Calculated properties

vdW-DF-C09 run on ordered Ga1.5Al1.5N2P (space group Cm) finished: formation energy from the elements = -0.81 eV atom⁻¹
MACE-MPA-0 (machine-learned potential) run on KMgBiH6 (space group P3m1) finished: formation energy from the elements = 0.10 eV atom⁻¹
HSE06@PBE run on ordered W0.5Mo0.5Te2 (space group C2/m), uniaxial strain ∥ [010]: -0.75% finished: computed minimum direct band gap = 1.371 eV
mBJ run on C (space group Ia-3) finished: computed minimum direct band gap = 3.237 eV [measured: C (diamond, Fd-3m): smallest direct gap = 7.4 eV (298 K)]